DFT results

| formula | space group | functional | volume [Å3/atom] |
|---|---|---|---|
| Al₂MgSi₂ | P3̄m1, trigonal | r2SCAN meta-GGA | 19.0 |